Relaxed structures from a DFT study of interstitial C at the Lomer edge dislocation in C (Fd-3m)

They can include metastable forms and reference structures, such as a clean host or a free molecule. Learned potentials proposed many of the starting structures, and made any amorphous part.

The defect in the dipole's cell (C561, net moment 2 μB), relaxed in r2SCAN:
561
Lattice="12.608 -12.6352 -1.2587 12.6073 12.6352 1.2585 0 0 10.0687" pbc="T T T"
C 12.641 -11.251 -0.01
C 13.999 -10.371 -0.005
C 11.518 -10.287 -0.024
C 12.914 -7.657 -0.004
C 15.443 -7.69 0
C 7.977 -7.569 -0.002
C 10.439 -7.625 -0.003
C 11.686 -6.754 -0.002
C 14.186 -6.769 -0.001
C 16.74 -6.791 0.002
C 6.722 -6.738 -0.002
C 9.223 -6.74 -0.002
C 5.482 -4.234 -0.002
C 7.96 -4.233 -0.001
C 10.391 -4.133 -0.001
C 12.85 -4.071 0
C 15.381 -4.043 0
C 17.964 -4.011 -0.005
C 20.614 -3.955 0.021
C 6.722 -3.435 -0.001
C 4.314 -3.306 -0.002
C 9.13 -3.305 -0.001
C 11.546 -3.19 0
C 14.039 -3.151 0.002
C 16.595 -3.104 0.003
C 22.039 -3.064 -0.003
C 19.218 -3.044 0.011
C 5.926 -0.849 -0.001
C 7.521 -0.849 -0.001
C 1.01 -0.462 -0.007
C 3.509 -0.543 -0.003
C 9.943 -0.545 0
C 12.452 -0.472 0.002
C 14.98 -0.428 0.004
C 23.723 -0.392 -0.018
C 17.576 -0.334 0.01
C 22.219 -2.146 1.242
C 23.6 -1.289 1.248
C 21.257 -1.044 1.166
C 22.818 1.503 1.235
C 12.519 -12.138 1.253
C 14.076 -9.477 1.256
C 11.585 -9.416 1.254
C 15.414 -8.601 1.259
C 10.409 -8.492 1.256
C 12.879 -8.548 1.257
C 6.721 -5.903 1.257
C 9.22 -5.894 1.257
C 11.681 -5.873 1.258
C 14.179 -5.864 1.26
C 16.733 -5.868 1.263
C 19.312 -5.855 1.262
C 5.469 -5.069 1.257
C 7.973 -5.068 1.257
C 10.43 -5.002 1.258
C 12.897 -4.967 1.26
C 15.424 -4.953 1.263
C 17.998 -4.934 1.268
C 6.723 -2.626 1.258
C 4.383 -2.44 1.257
C 9.063 -2.439 1.258
C 11.453 -2.297 1.26
C 13.94 -2.255 1.262
C 16.469 -2.198 1.269
C 18.969 -2.214 1.297
C 5.64 -1.676 1.257
C 7.807 -1.676 1.258
C 3.328 -1.432 1.256
C 10.122 -1.433 1.259
C 12.586 -1.361 1.261
C 15.094 -1.321 1.264
C 17.629 -1.25 1.275
C 5.176 1.19 1.258
C 8.274 1.19 1.259
C 2.551 1.317 1.255
C 10.906 1.312 1.26
C 13.441 1.361 1.261
C 15.919 1.429 1.261
C 18.249 1.666 1.256
C 20.442 1.663 1.265
C 6.722 2.074 1.259
C 3.982 2.186 1.257
C 9.466 2.187 1.26
C 12.068 2.256 1.26
C 14.581 2.296 1.26
C 16.986 2.431 1.255
C 21.7 2.45 1.258
C 19.343 2.614 1.259
C 5.421 4.902 1.26
C 8.012 4.907 1.261
C 10.602 4.952 1.259
C 13.142 4.97 1.258
C 15.617 5 1.258
C 18.078 5.061 1.258
C 6.713 5.845 1.262
C 9.294 5.86 1.261
C 11.86 5.868 1.258
C 14.365 5.876 1.257
C 16.83 5.89 1.257
C 15.658 8.501 1.256
C 10.647 8.608 1.252
C 13.194 8.568 1.254
C 14.504 9.447 1.255
C 12.007 9.498 1.253
C 19.926 -1.237 1.447
C 12.634 -11.254 2.516
C 13.996 -10.371 2.516
C 11.51 -10.295 2.527
C 12.913 -7.658 2.517
C 15.442 -7.691 2.52
C 7.976 -7.57 2.515
C 10.438 -7.626 2.515
C 11.686 -6.754 2.517
C 14.186 -6.769 2.519
C 16.739 -6.792 2.523
C 6.722 -6.738 2.516
C 9.222 -6.74 2.516
C 5.481 -4.234 2.516
C 7.96 -4.232 2.516
C 10.391 -4.133 2.517
C 12.849 -4.071 2.52
C 15.378 -4.045 2.528
C 20.601 -3.972 2.506
C 6.721 -3.435 2.516
C 4.312 -3.306 2.516
C 9.129 -3.305 2.517
C 11.546 -3.19 2.519
C 14.038 -3.152 2.523
C 16.591 -3.108 2.534
C 22.014 -3.063 2.503
C 5.926 -0.849 2.516
C 7.521 -0.849 2.517
C 1.015 -0.461 2.513
C 3.51 -0.543 2.515
C 9.943 -0.545 2.518
C 12.452 -0.472 2.52
C 20.612 -0.535 2.474
C 14.977 -0.427 2.523
C 23.704 -0.394 2.506
C 17.571 -0.324 2.528
C 5.007 0.312 2.516
C 8.442 0.312 2.518
C 2.413 0.431 2.515
C 11.046 0.427 2.519
C 13.577 0.474 2.521
C 16.089 0.54 2.525
C 22.81 0.731 2.496
C 20.106 0.841 2.525
C 18.506 0.858 2.519
C 6.721 2.999 2.518
C 4.046 3.09 2.517
C 9.399 3.092 2.518
C 11.984 3.152 2.518
C 14.491 3.19 2.518
C 16.918 3.299 2.516
C 21.752 3.312 2.514
C 19.336 3.426 2.516
C 5.407 3.969 2.519
C 8.031 3.973 2.519
C 10.636 4.038 2.518
C 13.183 4.072 2.517
C 15.653 4.129 2.516
C 18.092 4.224 2.516
C 20.574 4.231 2.514
C 16.829 6.738 2.516
C 9.291 6.789 2.518
C 11.86 6.777 2.516
C 14.366 6.76 2.516
C 15.618 7.631 2.515
C 7.998 7.733 2.52
C 10.603 7.698 2.514
C 13.145 7.671 2.515
C 14.604 10.341 2.513
C 12.126 10.399 2.511
C 13.48 11.284 2.512
C 17.953 -4.03 2.553
C 19.193 -3.09 2.564
C 12.482 -12.149 3.768
C 14.075 -9.478 3.775
C 11.582 -9.42 3.776
C 15.413 -8.601 3.778
C 10.406 -8.495 3.773
C 12.878 -8.55 3.778
C 6.721 -5.903 3.774
C 9.219 -5.894 3.775
C 11.681 -5.873 3.776
C 14.18 -5.864 3.781
C 16.732 -5.872 3.79
C 19.313 -5.856 3.782
C 5.468 -5.069 3.775
C 7.972 -5.068 3.775
C 10.43 -5.002 3.776
C 12.897 -4.967 3.778
C 15.425 -4.955 3.785
C 17.994 -4.94 3.797
C 6.721 -2.626 3.775
C 4.379 -2.439 3.774
C 9.064 -2.439 3.776
C 11.458 -2.297 3.777
C 13.96 -2.255 3.781
C 16.549 -2.194 3.788
C 22.045 -2.181 3.76
C 19.26 -2.14 3.823
C 5.638 -1.676 3.775
C 7.806 -1.676 3.776
C 3.321 -1.432 3.774
C 10.124 -1.433 3.777
C 12.593 -1.359 3.779
C 15.12 -1.312 3.783
C 20.773 -1.267 3.783
C 23.518 -1.283 3.761
C 17.745 -1.205 3.793
C 5.175 1.19 3.776
C 8.274 1.19 3.776
C 2.549 1.316 3.774
C 10.906 1.312 3.777
C 13.439 1.362 3.778
C 15.915 1.432 3.78
C 22.798 1.485 3.767
C 18.237 1.674 3.778
C 20.432 1.657 3.773
C 6.722 2.074 3.777
C 3.981 2.186 3.776
C 9.466 2.187 3.777
C 12.067 2.257 3.777
C 14.579 2.298 3.778
C 16.979 2.437 3.779
C 21.691 2.443 3.768
C 19.337 2.614 3.773
C 5.421 4.901 3.779
C 8.012 4.906 3.778
C 10.602 4.951 3.776
C 13.141 4.97 3.775
C 15.616 5 3.775
C 18.077 5.061 3.774
C 6.712 5.843 3.78
C 9.293 5.859 3.776
C 11.859 5.868 3.775
C 14.365 5.876 3.775
C 16.829 5.89 3.774
C 15.656 8.502 3.774
C 10.636 8.612 3.77
C 13.19 8.569 3.773
C 14.501 9.447 3.773
C 11.999 9.499 3.77
C 12.62 -11.264 5.027
C 13.989 -10.375 5.03
C 11.485 -10.322 5.024
C 12.913 -7.658 5.034
C 15.443 -7.691 5.038
C 7.975 -7.57 5.032
C 10.437 -7.626 5.031
C 11.685 -6.754 5.033
C 14.186 -6.769 5.037
C 16.74 -6.792 5.042
C 6.721 -6.738 5.033
C 9.221 -6.74 5.032
C 5.481 -4.233 5.033
C 7.96 -4.232 5.033
C 10.393 -4.132 5.034
C 12.855 -4.07 5.037
C 15.394 -4.038 5.042
C 20.624 -3.976 5.042
C 6.72 -3.435 5.033
C 4.31 -3.306 5.033
C 9.13 -3.304 5.034
C 11.55 -3.19 5.036
C 14.05 -3.15 5.039
C 16.626 -3.098 5.046
C 22 -3.085 5.027
C 5.924 -0.849 5.034
C 7.521 -0.848 5.034
C 0.992 -0.466 5.029
C 3.502 -0.544 5.032
C 9.944 -0.545 5.035
C 12.455 -0.472 5.037
C 14.987 -0.426 5.04
C 23.67 -0.413 5.02
C 17.594 -0.318 5.043
C 21.022 -0.331 5.01
C 5.004 0.312 5.034
C 8.442 0.312 5.035
C 2.402 0.43 5.031
C 11.047 0.427 5.036
C 13.579 0.475 5.037
C 16.094 0.543 5.04
C 22.582 0.564 5.006
C 18.525 0.841 5.034
C 20.129 0.841 5.032
C 6.721 2.999 5.036
C 4.045 3.09 5.035
C 9.399 3.092 5.035
C 11.983 3.152 5.035
C 14.49 3.191 5.036
C 16.916 3.301 5.036
C 21.748 3.308 5.028
C 19.334 3.426 5.032
C 5.408 3.969 5.037
C 8.032 3.973 5.036
C 10.635 4.038 5.035
C 13.183 4.073 5.035
C 15.652 4.131 5.036
C 18.09 4.225 5.033
C 20.573 4.229 5.031
C 16.829 6.738 5.033
C 9.29 6.788 5.033
C 11.859 6.777 5.032
C 14.365 6.759 5.033
C 15.617 7.631 5.033
C 8 7.733 5.036
C 10.601 7.697 5.03
C 13.144 7.671 5.031
C 14.589 10.34 5.031
C 12.071 10.394 5.025
C 13.457 11.285 5.029
C 17.988 -3.995 5.056
C 19.287 -3.032 5.064
C 12.483 -12.15 6.283
C 14.073 -9.48 6.289
C 11.575 -9.428 6.281
C 12.875 -8.554 6.287
C 15.412 -8.603 6.293
C 10.405 -8.495 6.286
C 6.721 -5.903 6.291
C 9.22 -5.893 6.291
C 11.682 -5.873 6.292
C 14.184 -5.862 6.295
C 16.739 -5.862 6.301
C 19.32 -5.85 6.301
C 5.468 -5.069 6.291
C 7.973 -5.068 6.292
C 10.431 -5.002 6.292
C 12.9 -4.966 6.294
C 15.432 -4.949 6.298
C 18.014 -4.917 6.306
C 6.721 -2.626 6.292
C 4.378 -2.439 6.291
C 9.065 -2.438 6.293
C 11.46 -2.297 6.294
C 13.967 -2.254 6.297
C 16.565 -2.19 6.301
C 22.076 -2.18 6.284
C 19.299 -2.086 6.312
C 5.637 -1.676 6.292
C 7.806 -1.676 6.292
C 3.319 -1.433 6.29
C 10.125 -1.433 6.293
C 12.596 -1.359 6.295
C 15.128 -1.311 6.298
C 23.529 -1.298 6.281
C 17.762 -1.197 6.303
C 20.89 -1.187 6.287
C 5.173 1.19 6.292
C 8.274 1.19 6.294
C 2.543 1.314 6.29
C 10.907 1.312 6.294
C 13.441 1.362 6.295
C 15.918 1.431 6.297
C 22.754 1.446 6.273
C 18.246 1.667 6.295
C 20.423 1.67 6.29
C 6.722 2.075 6.294
C 3.979 2.185 6.292
C 9.466 2.187 6.294
C 12.068 2.257 6.294
C 14.58 2.298 6.295
C 16.984 2.432 6.296
C 21.683 2.441 6.284
C 19.333 2.617 6.292
C 5.422 4.901 6.297
C 8.013 4.907 6.296
C 10.602 4.952 6.293
C 13.141 4.97 6.293
C 15.616 5 6.293
C 18.077 5.061 6.292
C 6.715 5.845 6.298
C 9.293 5.859 6.294
C 11.859 5.868 6.292
C 14.365 5.876 6.292
C 16.829 5.89 6.292
C 15.653 8.502 6.29
C 10.633 8.609 6.287
C 13.184 8.569 6.288
C 14.495 9.446 6.289
C 11.986 9.495 6.285
C 12.63 -11.258 7.54
C 13.993 -10.374 7.545
C 11.498 -10.31 7.532
C 12.914 -7.657 7.546
C 7.976 -7.57 7.549
C 10.437 -7.626 7.546
C 11.686 -6.754 7.548
C 14.186 -6.769 7.549
C 6.722 -6.738 7.55
C 9.222 -6.74 7.548
C 5.481 -4.233 7.55
C 4.311 -3.306 7.549
C 22.014 -3.078 7.549
C 0.995 -0.466 7.544
C 3.503 -0.545 7.548
C 23.683 -0.411 7.537
C 21.08 -0.3 7.539
C 2.402 0.429 7.547
C 22.59 0.57 7.53
C 21.749 3.311 7.543
C 20.572 4.23 7.548
C 11.859 6.777 7.549
C 14.365 6.76 7.549
C 15.617 7.631 7.549
C 10.603 7.696 7.549
C 13.143 7.671 7.548
C 14.588 10.339 7.547
C 12.077 10.388 7.543
C 13.455 11.281 7.545
C 15.443 -7.69 7.551
C 16.741 -6.79 7.554
C 7.96 -4.232 7.55
C 10.393 -4.132 7.551
C 12.856 -4.07 7.552
C 15.396 -4.037 7.555
C 17.994 -3.982 7.563
C 20.632 -3.961 7.564
C 6.721 -3.435 7.55
C 9.131 -3.305 7.551
C 11.55 -3.19 7.552
C 14.051 -3.149 7.554
C 16.628 -3.095 7.558
C 19.308 -2.997 7.574
C 5.924 -0.849 7.55
C 7.521 -0.848 7.551
C 9.944 -0.545 7.552
C 12.456 -0.472 7.553
C 14.989 -0.426 7.555
C 17.599 -0.32 7.56
C 5.004 0.312 7.55
C 8.442 0.312 7.552
C 11.047 0.427 7.553
C 13.58 0.475 7.554
C 16.097 0.542 7.556
C 18.536 0.835 7.556
C 20.145 0.848 7.552
C 6.722 2.999 7.553
C 4.044 3.089 7.551
C 9.399 3.092 7.553
C 11.984 3.152 7.553
C 14.492 3.19 7.553
C 16.92 3.296 7.554
C 19.332 3.427 7.551
C 5.408 3.97 7.554
C 8.032 3.974 7.554
C 10.635 4.038 7.553
C 13.183 4.072 7.552
C 15.654 4.128 7.553
C 18.091 4.224 7.552
C 16.829 6.738 7.55
C 9.293 6.788 7.555
C 8.007 7.733 7.56
C 12.5 -12.145 8.799
C 14.077 -9.477 8.805
C 11.588 -9.414 8.794
C 15.414 -8.601 8.808
C 10.409 -8.492 8.805
C 12.88 -8.547 8.801
C 6.721 -5.903 8.808
C 9.22 -5.894 8.808
C 11.681 -5.873 8.808
C 14.181 -5.864 8.809
C 16.735 -5.866 8.81
C 19.317 -5.848 8.816
C 5.469 -5.069 8.808
C 7.973 -5.068 8.808
C 10.43 -5.002 8.809
C 12.898 -4.967 8.81
C 15.427 -4.953 8.811
C 18.003 -4.925 8.813
C 6.722 -2.626 8.809
C 4.381 -2.44 8.808
C 9.065 -2.439 8.809
C 11.459 -2.297 8.811
C 13.962 -2.255 8.812
C 16.551 -2.193 8.815
C 22.109 -2.168 8.802
C 19.258 -2.084 8.845
C 5.639 -1.676 8.808
C 7.807 -1.676 8.809
C 3.323 -1.433 8.807
C 10.124 -1.433 8.81
C 12.594 -1.359 8.811
C 15.122 -1.312 8.813
C 23.557 -1.29 8.798
C 17.752 -1.204 8.82
C 20.984 -1.136 8.811
C 5.174 1.19 8.809
C 8.274 1.19 8.811
C 2.546 1.315 8.806
C 10.907 1.312 8.811
C 13.441 1.361 8.812
C 15.919 1.428 8.814
C 22.788 1.476 8.783
C 18.255 1.656 8.817
C 20.435 1.682 8.808
C 6.722 2.074 8.811
C 3.98 2.185 8.809
C 9.466 2.187 8.811
C 12.068 2.257 8.811
C 14.581 2.297 8.812
C 16.989 2.426 8.815
C 21.695 2.452 8.8
C 19.337 2.617 8.812
C 5.423 4.903 8.813
C 8.013 4.908 8.813
C 10.602 4.952 8.812
C 13.142 4.969 8.81
C 15.616 5 8.81
C 18.078 5.061 8.81
C 6.716 5.847 8.815
C 9.294 5.86 8.813
C 11.86 5.867 8.809
C 14.365 5.876 8.809
C 16.83 5.89 8.809
C 15.655 8.501 8.807
C 10.64 8.609 8.807
C 13.189 8.568 8.805
C 14.498 9.446 8.806
C 11.994 9.493 8.803
C 21.261 -0.189 10.02
C 22.644 0.613 10.027
C 5.006 0.312 10.067
C 8.443 0.312 10.069
C 2.409 0.43 10.064
C 11.046 0.427 10.07
C 13.578 0.473 10.071
C 16.093 0.538 10.073
C 18.543 0.814 10.079
C 20.191 0.857 10.068
C 6.722 2.999 10.07
C 4.046 3.09 10.068
C 9.4 3.092 10.07
C 11.984 3.152 10.07
C 14.492 3.189 10.07
C 16.919 3.298 10.068
C 21.753 3.313 10.064
C 19.337 3.426 10.069
C 5.408 3.97 10.07
C 8.032 3.973 10.071
C 10.636 4.038 10.07
C 13.183 4.072 10.069
C 15.653 4.129 10.068
C 18.092 4.224 10.069
C 20.575 4.231 10.066
C 16.83 6.738 10.067
C 9.293 6.792 10.074
C 11.862 6.776 10.067
C 14.367 6.759 10.066
C 15.618 7.631 10.066
C 8.005 7.744 10.08
C 10.607 7.695 10.066
C 13.146 7.67 10.065
C 14.595 10.34 10.064
C 12.094 10.391 10.06
C 13.465 11.282 10.062
